DFT results

[DFT (PBEsol)] monoclinic AuGeTe4 (space group C2/m, No. 12), +2.4% equibiaxial strain in (010) (remark: doubtful): strain energy = 8.065 meV/atom